First-principles data

Interstitial Cu in 3C-SiC [F-43m] (charge +1, no free-carrier scattering, 1e20 defects/cm³) was studied in r2SCAN + T-matrix and Boltzmann transport (remark: this method missed its lab check on dopants that give free carriers; the defect's scattering is probably a little low; may not be converged in the phonon mesh), where its 300 K lattice thermal conductivity with phonon MFPs boundary-limited to 20 nm equals 30.5 W/(m·K), its 300 K lattice thermal conductivity with phonon MFPs boundary-limited to 100 nm equals 67.7 W/(m·K) and its 300 K lattice thermal conductivity with phonon MFPs boundary-limited to 1000 nm equals 111 W/(m·K). Sc-substituted polar orthorhombic ZrO2 with Sc on 6.25% of cation sites and 1.56% of the O sites vacant to compensate it (clamped to the polar phase's (001) plane at -2% biaxial strain, in its own lowest orientation, one quasi-random Zr30Sc2O63 cell) was studied in r2SCAN+rVV10 (remark: not checked against measurements), where its ΔE relative to the polar Pca2_1 film equals -25.1 meV per formula unit. Within PBE0-D3(BJ)//ωB97X-D3(BJ), the gas-phase dissociative ionization e⁻ + Hf(NMe2)3 → Hf(NMe2)2 + NMe2⁺ + 2 e⁻ (remark: not checked against measurements; a ground state's spin is unsure; the ion is taken intact, though it has a lower isomer) is found to have a thermochemical threshold at 0 K of 12.44 eV. A Ga atom (neighbours O at 1.83, 1.85 and 1.87 Å; H at 1.60 Å; nearest metal Zn at 2.89 Å; 1.6 Å from the defect) at an O vacancy holding one H (charge +1; as H on metal; the missing O was bonded to 1 In and 2 Ga; nearest metals Ga at 1.7 Å, In at 2.2 Å, Ga at 2.5 Å, Zn at 3.0 Å and Ga at 3.5 Å) in amorphous InGaZnO4 with a low mass density of 5.53 g cm⁻³ was studied in r2SCAN (remark: not checked against measurements; a learned potential made the glass; without the cell's charged background, about 0.2 eV higher per unit of positive charge; with the core hole its sign may differ), where its initial-state gallium 1s core-electron binding energy minus its mean value in the film without defects equals 0.27 eV and its Ga 1s BE shift (initial state only, same atom, defective minus pristine) equals 0.41 eV. An O atom (bonded to 2 Al and Ni of the surface; one of 2 alike) of reacted O2 (split into 2 × O (on Al and Ni)) on clean (110) surface of NiAl (coverage 1.08 per nm²) was studied in RPBE ΔSCF on r2SCAN+rVV10 geometries (remark: not checked against measurements; other products may be lower), where its O 1s BE shift from O with 2 bonded H neighbors in H2O vapor (WF of the adsorbate-free surface added) equals -5.53 eV. Within PBEsol, the Cu solute atom at the (0001) surface of Ru [P6_3/mmc] (unreconstructed, with the B step (close-packed, with a triangular microfacet), on the vicinal (01-19) surface with terraces 10.5 Å wide on average, between A and B steps in turn, one Cu per 8.1 Å of step) (remark: not checked against measurements) is found to have a step-edge binding energy Eb (most favourable terrace site to most favourable step site, positive for attraction to the step) of 0.22 eV, a shift in step-edge energy per unit length for terrace-to-step transfer of copper of -27 meV/Å, a log10 of the step-to-terrace site occupancy ratio (most stable site of each, dilute Boltzmann estimate at 25 °C) of 3.7, a log10 of the step-to-terrace site occupancy ratio (most stable site of each, dilute Boltzmann estimate at 200 °C) of 2.3 and a log10 of the step-to-terrace site occupancy ratio (most stable site of each, dilute Boltzmann estimate at 400 °C) of 1.6. As incorporated on the O sublattice in beta-Ga2O3 (on the O site with 4 Ga neighbours at a mean 2.01 Å, net spin 0 μB at charge +5 and 1 μB at charge +4) was studied in r2SCAN (remark: it has rearranged away from the named sites; the same atoms are lower as another defect; one charge is never the lowest (negative U); an unsure charge correction; the host also self-traps holes; from an extrapolated curve; such barriers missed their lab check, and real ones can be far lower), where its Marcus barrier for valence-band hole capture by the +4 charge state equals 0.01 eV. Within rev-vdW-DF2//r2SCAN+rVV10, RuCpEt(CO)2 adsorbed on amorphous HfO2 with 6.7 OH per nm² (coverage 0.84 per nm², intact) (remark: not checked against measurements; one small patch, and a learned potential made the glass) is found to have an energy of adsorption, negative when adsorption is favorable of -0.92 eV.